{"formula": "cubic Fe1 Mn3", "sg": "Pm-3n, cubic", "xc": "r2SCAN", "net spin moment [Bohr magnetons per atom]": 0.00}